Simulation summary

- SrAuIn2Ge in #107: BEEF-vdW average volume per atom 26.4 Å³/atom